Simulation summary

At the r²SCAN level, Zn-Hf co-doped wurtzite Al₀.₇₅Sc₀.₂₅N with 2.08% Zn and 2.08% Hf on the cation sites (zero external stress, single Al₃₄Sc₁₂HfZnN₄₈ SQS cell, concerted ferroelectric switching via layered hexagonal geometry) (remark: not checked against measurements) shows an energy barrier to polarisation reversal, ΔE_b of 123.4 meV per formula unit, an energy of the polarization-reversed state with respect to the starting state, for a fixed dopant arrangement of 6.6 meV per formula unit and a spontaneous polarisation along c, taken as half the switched charge of 116.0 μC/cm².
At the ωB97M-V/SMD//B3LYP-D4 level, the wet chemical oxidation of the Si-Si bond of Si(SiH₃)F₂-SiH₃ (Si cluster model) with aqueous H₂O₂ (with 1 more explicit water and 1 M etchant, oxidation over multiple steps) (remark: this method missed its lab check) shows a G(reactant complex) − G(separated reactants) at 25 °C of 22.4 kJ mol⁻¹, a ΔG_TS1 relative to the sum of the isolated reactants (Si–O bond making, T = 25 °C) of 75.9 kJ mol⁻¹, a relative Gibbs energy of intermediate 1 (adduct, 25 °C, separated reactants = 0) of 66.5 kJ mol⁻¹, a ΔG(separated reactants → TS2) at 25 °C (H transfer) of 98.7 kJ mol⁻¹, a free energy of intermediate 2 (an adduct) with respect to the isolated reactants at 25 °C of 69.5 kJ mol⁻¹ and a Gibbs energy ΔG of the post-reactive complex relative to the reactants at infinite separation (25 °C) of -532.0 kJ mol⁻¹.
At the harmonic transition-state theory on optB88-vdW//rev-vdW-DF2 level, the reaction Mo(CH3C(CH2)(CH3)N)((CH3)3CN)(N(CH3)2)2* → Mo((CH3)3CN)(N(CH3)2)2* + CH3C(CH2)(CH3)N* on Mo/Si-terminated tetragonal MoSi2(110) (remark: the same calculation in rev-vdW-DF2 missed its lab check on barriers; the barrier may be too low, as DFT didn't follow the whole path) shows a lg(k_fwd/s⁻¹) at 200 °C of 8.7, a lg(k_fwd/s⁻¹) at 300 °C of 9.6, a lg(k_fwd/s⁻¹) at 400 °C of 10.2 and a lg(k_rev/s⁻¹) at 300 °C, site-normalised, unit coverages of -2.7.
At the non-spin-polarized r2SCAN+rVV10//rev-vdW-DF2 in VASP level, the reaction SiH3N(C(CH3)(NCH3))(CH3)* → Me-amd* + SiH3* on NiSi(010) (Me-amd: N,N'-dimethylacetamidinate) (remark: the same calculation in rev-vdW-DF2 missed its lab check; these minima needn't be the lowest) shows a forward activation energy from the local minimum immediately preceding the transition state of 0.211 eV and a barrier of the reverse reaction from the nearest minimum on the product side of the transition state of 1.205 eV.
At the HSE06-D3(BJ)//r2SCAN+rVV10 level, the reaction N-H* + BEt3 → N-BEt2* + C2H6 (first ligand exchange) on β-Si₃N₄(0001) with respective NH₂ and NH surface densities of 6.0 and 6.0 nm⁻² (1.50 nm² supercell) shows a calculated pre-reaction bandgap of the thin slab with surface states included of 4.14 eV, a highest occupied level of the slab relative to the vacuum level before the reaction of -4.87 eV, a slab ε_LUMO referenced to the vacuum level (before reaction) of -0.73 eV, a calculated band gap E_g of the thin slab with surface states at the transition-state geometry of 4.32 eV, a calculated thin-slab band gap including surface states after the reaction and removal of any gaseous product of 4.34 eV and an E_HOMO − E_vac of the slab after the reaction step with any gaseous product removed of -5.21 eV.
According to HISS, interstitial H in amorphous InGaZnO4 of low density (5.53 g/cm³) (168-atom sample no. 4) (remark: a learned potential made the glass; not checked against measurements) has an E_CBM − ε(+1/-1), each charge state in its own ground-state site of -0.09 eV.
At the r²SCAN level, an unsupported 0.73-nm-thick nanosheet with (110) faces, made of Ta₂Si in I4/mcm (7 atomic layers thick, Ta surface and Si subsurface layers on each side, 0.75 Å apart before relaxation) (remark: this method missed its lab check on elements' work functions) shows a workfunction ϕ of 4.04 eV.
At the r²SCAN level, a hydrogen–arsenic defect pair (Hᵢ–As_B) in zinc-blende BAs (q = -1) (remark: such values missed their lab check; one k-point can split like atoms by about 0.3 eV) shows an initial-state As 3d BE shift vs. the perfect crystal (avg. of 2 atoms, 4.6 Å from defect center) of -0.34 eV.
At the ωB97X-D3(BJ) level, the entrance-channel complex of the gas-phase HfF₄ + CH₃CH₂OH → Hf(CH₃CH₂O)F₃ + HF protolysis (spin-zero state) shows a ΔS with respect to the free reactants at 298 K and 1 bar of -133.8 J/(mol K) and a Hirshfeld charge of the first reactant fragment of -0.27 e.
At the r2SCAN+rVV10 level, an F atom (bonded to Mo; one of 6 alike) of intact adsorbed MoF6 on amorphous SiO2 with 2.1 OSiMe3 and 2.1 OH per nm² (coverage 0.69 per nm²) (remark: one small patch, and a learned potential made the glass; the surface is metastable, as it has a lower form; at best metastable, as a reacted form is lower) shows a F–Mo bond length of 1.85 Å and a vertical distance above the highest heavy atom of the adsorbate-free surface of -3.7 Å.
At the ωB97M-V//ωB97X-D3(BJ) level, the gas-phase silylation Pt(MeCp)(CH3)3 + Si2Cl6 → Pt(SiCl3)(MeCp)(CH3)2 + SiCl3CH3 (remark: not checked against measurements) shows an enthalpy change from reactants to products at 298 K of -182.5 kJ mol⁻¹, a Gibbs free energy of the products relative to the reactants at 100 °C and 1 bar of -181.8 kJ mol⁻¹, a Gibbs free energy of the products relative to the reactants at 200 °C and 1 bar of -182.3 kJ mol⁻¹, a Gibbs free energy of the products relative to the reactants at 300 °C and 1 bar of -183.0 kJ mol⁻¹ and a Gibbs free energy of the products relative to the reactants at 400 °C and 1 bar of -183.9 kJ mol⁻¹.
At the r2SCAN+rVV10 level, polar orthorhombic ZrO₂ (space group 29) with cation-site Zn at 3.12% and compensating O vacancies on 1.56% of the O sublattice (in-plane cell vectors of the polar phase's (111) plane scaled by -2% biaxial strain, own orientation of lowest energy, one special quasi-random Zr₃₁ZnO₆₃ cell) shows a mean q_B(Zn) of 1.37 e, a mean q_B(Zr) of 2.68 e and a mean q_B(O) of -1.34 e.
At the HSE06 level, a tantalum–aluminum defect pair (Ta_Hf–Al_Hf) in polar orthorhombic HfO₂ in Pca2₁ (charge -1, spin 1/2, about C1 symmetry, nucleus: Hf with 7 O at 2.02 to 2.28 Å, 3.42 Å from the atom with the most spin) (remark: hardly checked against measurements for such a metal; the electron may be partly the host's own; the isotropic part lacks core polarization) shows a ¹⁷⁷Hf HFC principal value A_ii (lowest in magnitude) of 12.3 MHz, a ¹⁷⁷Hf principal hyperfine coupling constant (middle by magnitude) of 12.5 MHz and a hafnium-177 hyperfine interaction tensor eigenvalue farthest from zero of 13.4 MHz.
According to r2SCAN ΔSCF, an O atom (neighbours Ga at 1.81 Å (which has 4 O), Ga at 1.86 Å (4 O), In at 2.21 Å (4 O); 2.58 Å from the defect) at an O vacancy holding two H (charge 0; as two H on metals; the missing O was bonded to 1 In, 1 Ga and 1 Zn; nearest metals Zn at 1.8 Å, Ga at 2.1 Å, In at 2.6 Å, Ga at 3.1 Å and Ga at 3.2 Å) in amorphous phase of In-Ga-Zn-O with 1:2:1 cation stoichiometry (remark: not checked against measurements; a learned potential made the glass) has an O 1s core-level binding energy shift relative to the O average in the defect-free film of 0.08 eV.
At the harmonic transition-state theory on r2SCAN+rVV10//rev-vdW-DF2 level, the elementary step (CH₃)₃CNH₂* → CH₃C(CH₂)(CH₃)NH₂* + H* on the Rh(111) surface precovered by 2.5 Me-amd nm⁻² (1.57 nm² cell, Me-amd: N,N'-dimethylacetamidinate) (remark: the same calculation in rev-vdW-DF2 missed its lab check on clean surfaces' barriers; the slab's lower magnetic state isn't used; may be too fast, as any rise to the separated fragments isn't counted) shows a lg(k_fwd/s⁻¹) at 200 °C of 6.5, a lg(k_fwd/s⁻¹) at 300 °C of 7.6 and a lg(k_fwd/s⁻¹) at 400 °C of 8.3.
At the r2SCAN+rVV10//rev-vdW-DF2 level, the reaction NH3* → NH2* + H* on Mo(110) precovered with 3.6 PF3 per nm² (1.12 nm² cell) (remark: the same calculation in rev-vdW-DF2 missed its lab check on clean surfaces' barriers; any barrier to entering the layer is left out) shows a transition-state energy relative to the gas-phase reactant of -0.64 eV.
According to rev-vdW-DF2, an ordered monolayer of the phosphonic acid C6H2F5O3P (R-PO(OH)2 → RPO3H* + ½ H2, R = pentafluorophenyl) on clean Ir(111) single-crystal surface (3.14 × 10¹⁴ molecules/cm², 2 per cell) (remark: this kind of calculation missed its lab check; such changes were mostly too negative) has a ΔWF upon coating of -0.91 eV.
According to a mean-field microkinetic model on optB88-vdW//rev-vdW-DF2 (worse than guessing on published processes), thermal ALD of Pt on Pt(111) from Pt(CH3)2(CO)2, then O3, then H2 (doses: 10 Pa for 2 s then 100 Pa for 10 s then 100 Pa for 10 s, with 5 s purges) (remark: this model missed its lab check; the model has no sink for the precursor's carbon, so any that stays limits growth; saturation is unsure, as dense layers rebuild the surface) has a lower limit of the ALD temperature window (scanned from 50 to 400 °C) of 50 °C.
At the PBEsol on r2SCAN geometries level, Bi dissolved in Mo₂C in Pbcn (chemical-potential range limited by precipitation of the pure elements or by vacancies forming spontaneously, without other compounds as competing phases) (remark: the same calculation in r2SCAN missed its lab check; this route is in doubt) shows an equilibrium E_a for Mo-vacancy-assisted diffusion from the ground-state site, Mo-rich of 5.05 eV and an activation energy for Mo-vacancy-mediated diffusion at equilibrium under C-rich conditions, referenced to the most stable site of 4.74 eV.
At the ωB97M-V/SMD//B3LYP-D4 level, the aqueous oxidation of the Si-C bond of Si(OH)2F-CH2SiH3 (a cluster model of SiC or SiCO) by peracetic acid (3 further explicit waters, etchant at 1 mol/L, multistep oxidation) (remark: this method missed its lab check) shows an electronic energy of the pre-reaction complex with respect to the separated reactants of -45.3 kJ mol⁻¹, an electronic energy of TS1 (Si–O bond formation and H transfer) relative to the separated reactants of 3.4 kJ mol⁻¹, an electronic energy of INT (adduct) relative to infinitely separated reactants of -12.3 kJ mol⁻¹ and a relative electronic energy of the product complex (separated reactants set to zero) of -367.7 kJ mol⁻¹.
According to PBEsol + harmonic transition-state theory on rescaled r2SCAN geometries and vibrations, diffusion of interstitial phosphorus in Al₃Ti in I4/mmm (via kick-out of Al by P, along the slowest diffusion direction, in the (001) plane) (remark: not checked against measurements; most of the impurity would be trapped at vacancies, so a measured diffusivity would be lower) has a log₁₀ D (D in m²/s) at 100 °C of -23.6, a log₁₀ D (D in m²/s) at 400 °C of -15.7, a log₁₀ D (D in m²/s) at 800 °C of -12.0, a diffusion E_a (local Arrhenius slope, 400 °C) of 1.33 eV and a common logarithm of the diffusion frequency factor D₀ in m²/s at 400 °C of -5.8.
According to HISS, O-vacancy defect near the interface between SiO₂ and Si(001) (Si side of interface 1, d = 0.3 Å) (remark: one site in one model; a metastable level in HSE06; includes a wider rearrangement of the stack; its rebonding leaves an atom further out short of a bond; the same calculation in HSE06 missed its lab check) has a defect level (+2/+1) above E_V of silicon of 0.14 eV.
At the PBEsol level, tin at a substitutional site in bcc Ta (remark: this method missed its lab check) shows a diagonal component of the isotropic elastic dipole tensor, P_11 = P_22 = P_33 (positive for lattice expansion) of 3.9 eV.
According to r2SCAN with half a core hole, an O atom (of a hydroxyl; neighbours Zn at 1.99 Å (which has 4 O), Zn at 2.04 Å (4 O), Zn at 2.16 Å (5 O); H at 1.024 Å; 1.02 Å from the defect) at interstitial H (charge +1; as a hydroxyl; nearest metals Zn at 2.2 Å, Zn at 2.4 Å, Zn at 2.5 Å, Zn at 2.6 Å and Zn at 3.0 Å) in amorphous oxide of In and Zn in the atomic ratio 1:5 (broadened by 1 eV, energy scale aligned to the experimental peak of ZnO) (remark: such values missed their lab check; a learned potential made the glass; includes a lasting rearrangement of the glass) has an O K-edge XANES onset energy at σ = 0.25 Mb of 533.18 eV, a centroid energy of the O K-edge absorption spectrum between 528 and 548 eV of 540.11 eV, an energy position of peak 1 of 2 in the O K-edge X-ray absorption near-edge structure of 535.4 eV and an O K-edge absorption peak energy (2nd of 2 peaks) of 542.1 eV.
According to LAK on r2SCAN geometries, a Ga atom (with a share of the trapped electrons; neighbours O at 1.87, 1.93 and 1.95 Å; nearest metal Ga at 2.49 Å; 1.63 Å from the defect) at an O vacancy (charge 0; the missing O was bonded to 2 Ga and 2 Zn; nearest metals Ga at 1.2 Å, Ga at 1.6 Å, Zn at 2.4 Å, Zn at 2.4 Å and Zn at 3.4 Å) in amorphous oxide of Ga and Zn in the atomic ratio 1:1 (remark: such values missed their lab check; a learned potential made the glass) has a ⁷¹Ga C_Q of -19.3 MHz and an EFG asymmetry parameter η of 0.42.
According to r²SCAN, an In atom (bonded to 5 O; 3.95 Å from the defect) at interstitial H (charge -1; as H on metal; nearest metals Ga at 1.5 Å, Ga at 2.6 Å, Ga at 2.9 Å, In at 2.9 Å and Ga at 3.0 Å) in amorphous In-Ga oxide (In:Ga = 1:1) (remark: such values missed their lab check, which had only other elements; a learned potential made the glass; usually not the lowest form at this charge; includes a lasting rearrangement of the glass) has a C_Q(¹¹⁵In) of 184 MHz and an EFG asymmetry parameter η of 0.38.
At the PBEsol on HSE06 geometries level, a selenium–nitrogen defect pair (Se_Si–N_Si) in diamond cubic Si in Fd3̄m (charge 0, spin 1/2, about C3v symmetry, nucleus: N with 3 Si at 1.83 Å, part of the defect, 4.56 Å from the atom with the most spin) (remark: the cell is far too small for this state; sensitive to the k-mesh) shows an a_iso(¹⁴N) of 20.6 MHz, an axial part b of the ¹⁴N hyperfine interaction (A∥ = a_iso + 2b) of 0.58 MHz, a ¹⁴N quadrupole coupling constant e²qQ/h of -3.01 MHz and a spin density integrated over the atom's Voronoi cell of 0.019 electrons.
At the rev-vdW-DF2 level, the band of the bend of CH bonded to two C and two W (mixed with the bend of CH bonded to two C and three W; the 4th highest in wavenumber of 5 such; one mode per cell) at the reacting site after the step RuCp2 → Ru(C5H5)* + C5H5* on uncovered (110) face of tungsten (cell area 1.1 nm²) (remark: not checked against measurements; the product may have lower forms) shows an I_IR per cell (E ⊥ surface) of 5.0 km/mol.
According to HISS, titanium at a substitutional site in C in Fd3̄m (μ_tot(q = 0) = 0 μB, μ_tot(q = -1) = 1 μB) (remark: such values missed their lab check) has a structural relaxation energy of the q = 0 state from the atomic positions of the q = -1 state of 0.07 eV, a Huang–Rhys factor in charge state 0, starting from the geometry of charge state -1 of 2.1, an effective mode energy in charge state 0, one-dimensional 0/-1 configuration coordinate of 34 meV, a structural relaxation energy of the q = -1 state from the atomic positions of the q = 0 state of 0.81 eV, a Huang–Rhys factor in charge state -1, starting from the geometry of charge state 0 of 25 and an effective mode energy in charge state -1, one-dimensional 0/-1 configuration coordinate of 33 meV.
According to HSE06 ΔSCF on r2SCAN+rVV10 geometries, an O atom (in O3Ru; bonded to Ru, and to 2 Si of the surface) of reacted RuO4 (split into O2Ru (on Ge and Si), O (on Si) and O (on Ge and Si)) on Si₀.₅Ge₀.₅(100) with Si–OH and Ge–H on every dimer, alternating sides along the dimer row (coverage = 0.82/nm2) (remark: not checked against measurements; one random arrangement of the alloy; other products may be lower) has an E_B(O 1s) − E_B(O 1s, O bonded to Ru in RuO₄ gas) of -3.06 eV.
At the r2SCAN+rVV10 level, one Ne atom in glassy HfAl₂O₅ (energetically preferred site in one glass model, centered 2.25 Å from the nearest atom of the unperturbed network, closest approach Ne–O at 2.41 Å, guest at rest) (remark: a learned potential made the glass) shows a Bader effective charge of neon of -0.05 e, a max. glass-atom displacement of 0.17 Å and a ΔE_strain of the amorphous host of 0.10 eV.
According to rev-vdW-DF2, CHF₃ on the clean Ta-terminated (0001) surface of θ-TaN (not dissociated, surface concentration 1.12E14 cm-2) (remark: the same calculation in r2SCAN+rVV10 missed its lab check; the surface is metastable, as it has a lower form) has an adsorption energy E_ads (negative = exothermic) of -0.15 eV.